DFT results

YLuTa2O8 (P2), +1.2% isotropic strain within the (010) plane by GGA-PBEsol => electron effective mass 1.79 electron masses
In2GaAlO6 (R3) by GGA-PBE => electron effective mass 0.22 electron masses
In5GaTe2Se4, sheet, +1.5% biaxial strain in its plane by GGA-PBEsol => electron effective mass 0.17 electron masses
K2Te3 (potassium tritelluride) (Pnma), sheared by +2.4% between the [010] and [001] axes by GGA-PBEsol => electron effective mass 0.21 electron masses
GeSSe (P3m1) by LAK => electron effective mass 0.35 electron masses
WSeTe, sheet by r²SCAN+D3(BJ) => electron effective mass 0.36 electron masses
alpha-magnesium sulfate, -0.5% isotropic strain within the (001) plane by r²SCAN => electron effective mass 0.50 electron masses
BaCaZr2O6 (I-42m), same cell size and shape as SrCaZr2O6 by GGA-PBEsol => electron effective mass 1.02 electron masses